Simulation summary

| formula | symmetry | case | functional | mean G₀W₀ electron effective mass [m_0] |
|---|---|---|---|---|
| BC₅Cs | No. 187 | - | G0W0@r2SCAN, with spin-orbit coupling where it matters, averaged at 300 K, over all directions | 0.51 |
| BaO₆Ta₂ | No. 123 | - | G0W0@r2SCAN, with spin-orbit coupling where it matters, averaged at 300 K, over all directions | 0.44 |
| rhombohedral Al4C3 | R-3m | - | G0W0@r2SCAN, with spin-orbit coupling where it matters, averaged at 300 K, over all directions | 0.37 |
| Li4YZnP3 | R3m | start: r²SCAN, carriers: electrons | G0W0@r2SCAN, with spin-orbit coupling where it matters, averaged at 300 K, over all directions | 0.50 |